According to r2SCAN, the barium platinum antimonide BaPtSb (space group P-6m2, No. 187) has a plasma energy (minimum over polarisation directions) of 1.58 eV, a solar absorption efficiency of a flat surface of 52 %, a quasi-static Q_LSPR (−ε1/ε2) at 532 nm of 0.00, a spectral reflectance at 532 nm of 49 %, a light transmittance τv of a layer of thickness 10 nm under daylight illumination of 56 % and a variation of reflectance R with polarisation at 532 nm of 29 points.